DFT results

Within the RPA on two polymorphs, LaMoN3 (C2/c) is found to have a correction by the RPA to the energy above the start of 0.0 meV per atom, an energy above the start by the RPA of 0.0 meV per atom and a lowering by the RPA of the energy above the start of 0.0 meV per atom.